the dissociation of adsorbed CH₃CH(CH₃)CH₃ into adsorbed CH₃C(CH₃)CH₃ and H on Ru(10-15) was studied in rev-vdW-DF2, where its C-H distance in the transition state (breaking bond) equals 1.44 Å, its magnitude of the transition state's imaginary frequency (rigid slab) equals 673 cm-1, its net Bader charge on the adsorbate in the transition state equals -0.02 e and its zero-point correction to the forward barrier equals -0.17 eV.